{"formula": "Al3In2PAs4", "sg": "R3m", "case": "neutral Al vacancy (V(Al)) (next to 3 As and 1 P), 40-atom cell", "xc": "r2SCAN+D3(BJ)", "remark": "doubtful: the moment doesn't fit the electron count, so bands are partly filled on this k-mesh", "total magnetization of the cell [μ_B]": 1.136, "largest local spin magnetic moment μ_spin [μ_B]": 0.405}
{"formula": "Hg2Cd2MgS5(100)", "sg": "Imm2", "case": "6.2 Å film", "xc": "HSEsol", "remark": "doubtful: it includes the strain energy of another functional's geometry", "surface energy σ [J/m2]": 0.45}
{"formula": "Sr2HfSnO6", "sg": "P21/c", "case": "neutral Sr vacancy, 40-atom cell", "xc": "optPBE-vdW", "total magnetization of the cell [μ_B]": 1.979, "largest local spin magnetic moment μ_spin [μ_B]": 0.133}
{"formula": "NiCu3PtNb", "sg": "R3m", "xc": "DFT-LDA", "remark": "doubtful: it includes the strain energy of another functional's geometry", "formation enthalpy [eV/atom]": -0.22}
{"formula": "ZnMnBaSe3", "sg": "Cmcm", "case": "Sb atom occupying a Se lattice site (Sb(Se)) (6-fold site), 1 in 18", "xc": "EV93", "remark": "not the ground state", "total magnetization of the cell [μ_B]": 29, "largest local spin magnetic moment μ_spin [μ_B]": 4.395}
{"formula": "Mo8W2Nb(100)", "sg": "C2/m", "case": "16.8 Å film", "xc": "SOGGA", "WF [eV]": 4.04}
{"formula": "Cr2ScTe4(110)", "sg": "C2/m", "case": "11.3 Å film", "xc": "PBEsol+DMFT", "largest persistent d-electron local moment in the paramagnet [μ_B]": 4.208, "maximum instantaneous local moment of a d shell [μ_B]": 4.307}
{"formula": "CsTe4", "sg": "P21/c", "case": "neutral Te vacancy (site 2 of 4), 40-atom cell", "xc": "HSE06 hybrid DFT", "calculated largest gap near E_F [eV]": 1.121, "calculated energy gap between occupied and unoccupied states [eV]": 1.121}
{"formula": "B2 AlY(110)", "case": "12.6 Å film", "xc": "DFT (PBEsol)", "electronic density of states near the Fermi level (within about 0.2 eV) [states/eV per atom]": 0.522}
{"formula": "Sc2AsSe", "sg": "P4/mmm", "case": "neutral Se vacancy (V(Se)), 32-atom cell", "xc": "DFT (PBEsol)", "electronic density of states near the Fermi level (within about 0.4 eV) [states/eV per atom]": 0.405}
{"formula": "Os2PuSi2", "sg": "I4/mmm", "xc": "r2SCAN meta-GGA", "net magnetic moment μ [μB per atom]": 1.08}
{"formula": "GaPtCoMn(110)", "sg": "F-43m", "case": "6.3 Å film", "xc": "HSEsol", "electronic density of states near the Fermi level (within about 0.2 eV) [states/eV per atom]": 0.386, "spin polarization near the Fermi level [%]": -13.44, "largest local spin magnetic moment μ_spin [μ_B]": 4.259}
{"formula": "InSc2C", "sg": "R-3m", "case": "Sn atom occupying an In lattice site (Sn(In)), 1 in 7", "xc": "DFT-LDA", "remark": "doubtful: it includes the strain energy of another functional's geometry", "ΔE_sub [eV]": -0.57}
{"formula": "FeAgI4", "sg": "I-4", "case": "neutral Ag vacancy (V(Ag)), 30-atom cell", "xc": "SCAN+rVV10", "remark": "not the ground state", "total magnetization of the cell [μ_B]": 24, "largest local spin magnetic moment μ_spin [μ_B]": 3.651}
{"formula": "Pb3Mg2S5", "sg": "C2/m", "case": "Bi atom occupying a Mg lattice site (Bi(Mg)), 1 in 6", "xc": "HSE06 hybrid DFT", "calculated largest gap near E_F [eV]": 0.374, "calculated energy gap between occupied and unoccupied states [eV]": 0.000}
{"formula": "Rh14FeCr", "sg": "P4/mmm", "case": "neutral Rh vacancy (V(Rh)) (site 5 of 5), 32-atom cell, from the pure elements", "xc": "r2SCAN meta-GGA", "remark": "doubtful", "E_form [eV]": 2.01}